Simulation summary

1. monoclinic Ga2B2AsPSb2 in C2, No. 5: MS-PBEl conduction-band effective mass 0.28 m0
2. InAl5N4As2 in R3: PBEsol conduction-band effective mass 0.21 m0
3. monoclinic ordered BiSeI0.25Br0.5Cl0.25 in Cm, No. 8: LDA conduction-band effective mass 0.25 m0
4. Al5As2Sb3 in Imm2: GAM conduction-band effective mass 0.08 m0
5. monoclinic palladium diarsenide in C2/c, No. 15: r2SCAN conduction-band effective mass 0.14 m0
6. trigonal ordered Ge0.4Sn0.6S1.4Se0.6 in P3m1, No. 156: HSE06+D3(BJ) conduction-band effective mass 0.55 m0
7. monoclinic InSc2Ag3Se6 in C2/m, No. 12: PBEsol conduction-band effective mass 0.55 m0
8. triclinic Mg3CaSb2N6 in P1, No. 1: LDA conduction-band effective mass 0.22 m0
9. tetragonal AlCuMg2Se4 in I-42m, No. 121: SOGGA conduction-band effective mass 0.15 m0
10. trigonal lithium indium ditelluride in P3m1, No. 156: PBEsol conduction-band effective mass 0.34 m0
11. Hg3Te2I2 in I213: rSCAN conduction-band effective mass 0.28 m0
12. Au2ZnSiSe2Te2 in C2: PBEsol+D3 (remark: doubtful) conduction-band effective mass 0.37 m0